{"compound": "baddeleyite (zirconium dioxide)", "system": "C-Mg pair (C_{O}–Mg_{Zr}), charge -1, spin 1/2, on the O site with 3 Zr at a mean 2.09 Å, about C1 symmetry, nucleus: Zr with 6 O at 2.10 to 2.29 Å and 1 C at 2.38 Å, 2.38 Å from the atom with the most spin", "method": "HSE", "remark": "this charge is never the stable one; the isotropic part is numerically unsure by about 3 MHz; the isotropic part lacks core polarization", "⁹¹Zr principal hyperfine coupling constant of smallest magnitude [MHz]": -37.2, "⁹¹Zr principal hyperfine coupling constant of intermediate magnitude [MHz]": -39.3, "⁹¹Zr principal hyperfine coupling constant of largest magnitude [MHz]": -67.0}
{"compound": "gaseous Hf(NMe2)3(SMe)", "system": "name: tris(dimethylamido)(methanethiolato)hafnium", "method": "binary-encounter-Bethe (BEB) theory on G0W0 levels//ωB97X-D3(BJ)", "remark": "not checked against measurements", "total electron impact ionisation cross-section at 70 eV [Å²]": 39.0, "total electron impact ionisation cross-section at 100 eV [Å²]": 37.5, "total electron impact ionisation cross-section at 200 eV [Å²]": 29.3, "total electron impact ionisation cross-section at 500 eV [Å²]": 17.0, "total electron impact ionisation cross-section at 1000 eV [Å²]": 10.2}